fluorinated monoclinic HfO2(-111), with 18.3 F per nm², reaction Hf* + 4 F* + 2 Htfac(g) → Hf vacancy + HfF2(tfac)2(g) + 2 HF(g) (tfac = trifluoroacetylacetonate) at a top Hf atom (originally bonded to 6 F; already out on the surface, 6.3 Å from its lattice site), in a rebuilt form of the surface, 1.31 nm² cell
functional: HSE06-D3(BJ)//r2SCAN+rVV10
remark: r2SCAN+rVV10 missed its lab check on which materials etch; the surface has many rebuilt forms, and lower ones may exist; the surface is metastable, as it has a lower form
energy of the overall reaction per atom removed: 1.98 eV

six-coordinate site of α-AlF3(01-12), reaction Al* + 3 F* + H2O(g) → Al vacancy + AlF2(OH)(g) + HF(g) at a top Al atom (originally bonded to 6 F), 1.92 nm² supercell
functional: ωB97M-V//r2SCAN+rVV10
remark: r2SCAN+rVV10 missed its lab check on which materials etch
energy of the overall reaction per atom removed: 5.96 eV

β-ZrF4(100) + 1 ZrF4 unit, reaction Zr* + 4 F* + 2 N2H4(g) → ZrF4(N2H4)2(g) at the added Zr atom (originally bonded to 6 F), 1.54 nm² supercell
functional: rev-vdW-DF2//r2SCAN+rVV10
remark: not checked against measurements
energy of the overall reaction per atom removed: -0.64 eV

LaCl3 bulk phase (space group P63/m), etch reaction LaCl3(s) + 3 HBr(g) → LaBr3(g) + 3 HCl(g)
functional: r2SCAN+rVV10
energy of the overall reaction per atom removed: 3.31 eV

β-ZrF4(100) + 1 ZrF4 unit, reaction Zr* + 4 F* + 2 CH3OH(g) → ZrF2(OCH3)2(g) + 2 HF(g) at the added Zr atom (originally bonded to 6 F), 1.54 nm² supercell
functional: r2SCAN+rVV10
remark: this method missed its lab check on which materials etch
energy of the overall reaction per atom removed: 2.87 eV

fluorinated α-Al2O3 (0001) surface with an F coverage of 15.3 nm⁻², reaction Al* + 3 F* + 3 NH3(g) → Al vacancy + Al(NH2)3(g) + 3 HF(g) at a top Al atom (originally bonded to 3 O and 3 F), 1.37 nm² supercell
functional: HSE06-D3(BJ)//r2SCAN+rVV10
remark: r2SCAN+rVV10 missed its lab check on which materials etch
energy of the overall reaction per atom removed: 7.46 eV